Computed values

| compound | system | functional | remark | result |
|---|---|---|---|---|
| interstitial-type O defect near the boundary of non-crystalline HfO2 on non-crystalline InGa3Zn2O8 | 0.2 Å into the amorphous InGa3Zn2O8 from interface 1, bonded to 1 Hf + 1 O + 1 Zn at charge 0, bonded to 1 Hf + 1 In + 1 Zn at charge -2 | DFT-r2SCAN | one site in one model; the glass itself may hold the carrier; includes a wider rearrangement of the stack; the defect moves or rebonds away from this site; not converged with the cell's size; its depth differs with its charge; the same calculation in HSE06 missed its lab check | ε(0/-2) − E_VBM, a-InGa3Zn2O8 1.01 eV |
| substitutional C on an O site near the amorphous Al2O3/amorphous InGa3Zn2O8 interface | 1.8 Å into the amorphous InGa3Zn2O8 from interface 1 | DFT-r2SCAN | one site in one model; one charge is only metastable; the glass itself may hold the carrier; includes a wider rearrangement of the stack; an unsure charge correction; the same calculation in HSE06 missed its lab check | ε(+4/+2) − E_VBM, a-InGa3Zn2O8 1.88 eV |